Simulation summary

YAgAl2 (space group Cmcm) by r²SCAN -> ρ × λ (worst axis) 24.3 ×10⁻¹⁶ Ω m²
Ta2CrPt9 (space group P4/mmm) by r²SCAN -> EFG tensor eigenvalue V_zz for Ta -1.91 ×10²¹ V/m², EFG asymmetry (Ta) 0.00, magnitude of C_Q(Ta) 146 MHz, Ta NQR frequency ν_NQR (highest line) 31.3 MHz, EFG tensor eigenvalue V_zz for Cr -2.46 ×10²¹ V/m², EFG asymmetry (Cr) 0.00
BaMgPt2Ga (space group I-4m2) by r²SCAN -> CIELAB lightness L* 77, CIELAB a* (+ red, − green) 4, CIELAB b* (+ yellow, − blue) 10, C* (CIELAB color) 11
Hf2ZrBi (space group P4/mmm) by r²SCAN -> magnitude of C_Q(Zr) 55.8 MHz, Zr NQR frequency ν_NQR (highest line) 16.7 MHz, EFG tensor eigenvalue V_zz for Bi 13.4 ×10²¹ V/m², EFG asymmetry (Bi) 0.00, magnitude of C_Q(Bi) 137 MHz, Bi NQR frequency ν_NQR (highest line) 22.8 MHz
HfNbSn (space group No. 139) by r²SCAN -> density of states at the Fermi level with spin-orbit coupling 0.42 per eV per atom
Sr2AgGeSi2 (space group Fmmm) by r²SCAN -> DOS(E_F) 0.12 per eV per atom
La6Ru2PtCl3 (space group C2/m) by r²SCAN+rVV10 -> Pt 5d orbital occupancy per atom 8.9, Pt 5d-band center vs. E_F (occupied states) -3.78 eV, Cl 3p orbital occupancy per atom 5.4, Cl 3p-band center vs. E_F (occupied states) -6.12 eV
Cl6LiPuRb (space group No. 163) by r²SCAN+rVV10 -> Pu-projected spin moment magnitude from a calculation with spin-orbit coupling 3.66 μ_B, net spin moment with SOC 3.84 μB per formula unit
MoO5SiSr (space group No. 15) by r²SCAN+U -> elastic modulus c46 12.0 GPa
Mo3Si4Ti2 (space group No. 14) by r²SCAN -> mean ε2 over 800–2500 nm (interband only, no Drude term) 47
Mg8Pt2Ga (space group C2/m) by r²SCAN -> ρ × λ (worst axis) 22.8 ×10⁻¹⁶ Ω m²
Ta2Nb6W (space group P-1) by r²SCAN -> mean atoms-in-molecules (AIM) basin volume for Ta 18.8 Å3, mean atoms-in-molecules (AIM) basin volume for Nb 16.9 Å3, mean atoms-in-molecules (AIM) basin volume for W 20.4 Å3